Computed values

ZrVGe [I4/mmm]
functional: r2SCAN meta-GGA
elastic modulus c<sub>11</sub>: 188 GPa
elastic modulus c<sub>12</sub>: 118 GPa
elastic modulus c<sub>13</sub>: 72.7 GPa
elastic modulus c<sub>33</sub>: 301 GPa
elastic modulus c<sub>44</sub>: 94.5 GPa
elastic modulus c<sub>66</sub>: 149 GPa

NbMnB3 [Cmcm]
functional: r2SCAN meta-GGA
atomic volume: 9.0 A^3/atom

MnPO<sub>4</sub> (manganese(III) orthophosphate) [C2/c]
functional: r²SCAN+U
N<sub>V</sub> (300 K): 1.1e+20 cm^-3
splitting between the top valence band and the next same-spin band: 0.05 eV
splitting between the highest spin-up and highest spin-down valence states: 0.56 eV

K<sub>2</sub>HgCl<sub>2</sub>F<sub>2</sub> [Pbam]
functional: r²SCAN+SOC
spin-orbit-induced spin splitting in the valence band: 0.00 meV
valence-band spin-splitting coefficient α: 0.00 eV Å
energy separation of the spin-split conduction bands: 0.00 meV
linear spin-splitting coefficient of the conduction band: 0.00 eV Å

Cu<sub>2</sub>Au<sub>3</sub> [Immm]
functional: r2SCAN meta-GGA
minimum Cu–Au interatomic distance: 2.67 angstrom

CsCoF<sub>4</sub> [I4/mcm]
functional: r²SCAN+U
heat of formation: -2.54 eV atom⁻¹

Ag<sub>2</sub>HfF<sub>8</sub> [P-3m1]
functional: r2SCAN meta-GGA
largest sphere-integrated spin magnetic moment: 0.40 μ_B

Li<sub>4</sub>Sn<sub>3</sub>Se<sub>8</sub> [R-3m]
functional: HSE06 hybrid DFT
theoretical smallest direct gap: 1.20 eV
theoretical band gap in the presence of spin-orbit coupling: 1.07 eV
theoretical spin-orbit-corrected direct band-gap energy: 1.11 eV

Na<sub>4</sub>AgBr<sub>5</sub> [R-3m]
functional: r²SCAN+rVV10
heat of formation: -1.52 eV atom⁻¹

BaCoAm<sub>2</sub>S<sub>5</sub> [I4/mcm]
functional: HSE06 hybrid DFT
theoretical smallest direct gap: 1.15 eV

AlMoSbO<sub>6</sub> [P-31c]
functional: r2SCAN meta-GGA
minimum Al–O interatomic distance: 1.90 angstrom
minimum Sb–O interatomic distance: 1.99 angstrom
minimum Mo–O interatomic distance: 2.05 angstrom

PtBi<sub>3</sub> [P2<sub>1</sub>/m]
functional: r²SCAN+rVV10
number of 5d electrons per platinum atom in filled states: 9.0
Pt 5d-band center vs. E<sub>F</sub> (occupied states): -3.54 eV
number of 6s electrons per bismuth atom in filled states: 1.9
Bi 6s-band center vs. E<sub>F</sub> (occupied states): -10.91 eV
number of 6p electrons per bismuth atom in filled states: 3.1
Bi 6p-band center vs. E<sub>F</sub> (occupied states): -3.04 eV

CuSnSb<sub>2</sub> [I-42d]
functional: r²SCAN+rVV10
EFG V<sub>zz</sub> (Sb): -20.8 ×10²¹ V/m²
EFG asymmetry parameter η at the Sb site: 0.66
absolute value of the nuclear quadrupole coupling constant of antimony: 273 MHz
highest zero-field quadrupole resonance frequency of the Sb nuclei: 76.3 MHz

SrAgAu2Ge [Imm2]
functional: r2SCAN meta-GGA
spectral width of the indefinite-permittivity range: 0.00 eV
average interband ε₂ between 800 and 2500 nm: 21

Ba2NdRuO6 [C2/m]
functional: r2SCAN meta-GGA
number of 5p electrons per barium atom in filled states: 5.9
occupied Ba 5p band centre relative to the VBM: -11.51 eV
number of 5d electrons per neodymium atom in filled states: 1.5
occupied Nd 5d band centre relative to the VBM: -3.08 eV
number of 4d electrons per ruthenium atom in filled states: 5.5
occupied Ru 4d band centre relative to the VBM: -4.10 eV

K<sub>3</sub>CaV<sub>2</sub>O<sub>8</sub> [C2/m]
functional: HSE06 hybrid DFT
theoretical smallest direct gap: 2.57 eV

Mg<sub>5</sub>Rh<sub>6</sub>P [Immm]
functional: r2SCAN meta-GGA
C<sub>abs</sub>/V of a small sphere in water (400–700 nm): 20 μm²/μm³
C<sub>abs</sub>/V of a small sphere in water (700–1350 nm): 6.2 μm²/μm³

YPt<sub>8</sub> [I4/mmm]
functional: r2SCAN meta-GGA
heat of formation: -0.44 eV atom⁻¹

TlNiS [P2<sub>1</sub>/c]
functional: r²SCAN+rVV10
ρλ product along the least favorable axis: 678 ×10⁻¹⁶ Ω m²

FeW<sub>3</sub>(PO<sub>4</sub>)<sub>6</sub> [P1]
functional: r²SCAN+U
elastic modulus c<sub>24</sub>: 13.2 GPa
elastic modulus c<sub>25</sub>: 13.8 GPa
elastic modulus c<sub>26</sub>: -2.5 GPa
elastic modulus c<sub>34</sub>: -2.1 GPa
elastic modulus c<sub>35</sub>: 5.3 GPa
elastic modulus c<sub>36</sub>: -0.5 GPa

MgCu3Si2 [Immm]
functional: r2SCAN meta-GGA
ε<sub>2</sub>^inter(3 eV): 21
ε<sub>2</sub>^inter(5 eV): 6.0

SrHF [P4/nmm]
functional: r2SCAN meta-GGA
m<sub>e</sub>*: 0.70 mₑ

CsRuTeO<sub>6</sub> [Imma], 99Ru Mössbauer effect
functional: r2SCAN meta-GGA
Ru IS vs. Ru metal: 0.03 mm/s
eQV_zz(Ru): -0.63 mm/s
EFG V<sub>zz</sub> (Ru): -8.13 ×10²¹ V/m²
EFG asymmetry parameter η at the Ru site: 0.19

Ba2BiSbS5 [Cmc21]
functional: r²SCAN+rVV10
hydrostatic pressure coefficient of the energy gap: -53.2 meV/GPa
theoretical volumetric deformation potential of the energy gap: 2.13 eV
theoretical volume deformation potential of the minimum direct band gap: 4.70 eV
K: 40.0 GPa